Simulation summary

crystal; system; theory; mean bond length from In to the ligand's phenolic O [Å]; mean In–O(H2O) bond length [Å]; number of H-bonds donated to outer-shell waters; number of hydrogen bonds donated to the solute by outer-shell water molecules
aqueous [In(C6H4O2)(H2O)4]⁺; "octahedral, singlet, ligand bound by 2 phenolic O; ligand, in any protonation state: catecholate"; B3LYP-D4/C-PCM with 12 explicit outer waters; 2.156; 2.217; 8; 5